[DFT-PBEsol] InGaN2 (P3m1), (11-20) surface, 6.7 Å film: IP = 5.54 eV